Calculated properties

baddeleyite-type hafnium oxide, substitutional Se impurity at the O site (Se_O), charge +1, spin 1/2, on the O site with 3 Hf at a mean 2.08 Å, about C1 symmetry by DFT-HSE06 (remark: this charge is never the stable one) → summed spin population Σρ(Hf) 0.04 electrons, summed spin population Σρ(O) 0.42 electrons, summed spin population Σρ(Se) 0.54 electrons